Calculated properties

| compound | symmetry | method | bulk modulus [GPa] |
|---|---|---|---|
| cobalt gold silicide Co2AuSi2 | P4/mbm, no. 127 | MACE-MPA-0 (machine-learned potential) | 196 |
| barium strontium aluminum germanide BaSrAlGe | Amm2, no. 38 | HSE06 | 30 |
| Sr3CaN2Br2 | R-3m, no. 166 | SevenNet-0 (machine-learned potential) | 47 |
| BaCa2S3 | Immm | PET-OMAD-S (machine-learned potential) | 46 |
| Ti-Cu-Al compound TiCu4Al | Cmmm, no. 65 | MACE-MPA-0 (machine-learned potential) | 149 |
| manganese iridium germanide Mn2IrGe | P4/mmm, no. 123 | HSE06 | 137 |
| MgZn2CdS3Se | Cm, no. 8 | PBEsol | 65 |
| Be2Cd3STe4 | Imm2, no. 44 | MACE-MPA-0 (machine-learned potential) | 44 |
| potassium calcium bismuth arsenide K2Ca2BiAs | P4mm, no. 99 | MACE-MPA-0+D3(BJ) (machine-learned potential) | 27 |
| Ni-Ga-Al compound NiGa2Al6 | P-62m, no. 189 | PBEsol | 89 |
| Nb-Al compound Nb3Al2 | P4/mbm, no. 127 | MACE-MPA-0 (machine-learned potential) | 201 |
| HSbS2 | C2/m | PBEsol+D3(BJ) | 30 |
| YSc2InN4 | P4/mmm | MACE-MPA-0 (machine-learned potential) | 179 |
| magnesium tantalum niobium nitride Mg4TaNbN6 | C2, no. 5 | PET-OMAD-S (machine-learned potential) | 149 |
| Sr2Ge4Sb3As | Cm, no. 8 | PBEsol | 48 |
| K3Na3O2S | Cm | MACE-MPA-0 (machine-learned potential) | 19 |
| yttrium indium gallium nitride YIn2GaN4 | Pm, no. 6 | PBEsol | 137 |
| Ba5N2S2 | C2/m, no. 12 | PBEsol | 41 |
| Co-Ni-In compound Co2NiIn2 | R3m, no. 160 | PET-OMat-S (machine-learned potential) | 115 |
| SrCu2SiS4 | I-42m | PET-MAD-S 1.6 (machine-learned potential) | 65 |
| Rb2ZnSnTe4 | I-42m | LDA | 23 |
| V-Nb-Mo compound VNb2Mo5 | I4/mmm, no. 139 | PET-OMAD-S (machine-learned potential) | 221 |
| Al5PAs2Sb2 | Imm2 | HSE12s | 70 |
| In4Al3P6Sb | Cm | PBEsol | 70 |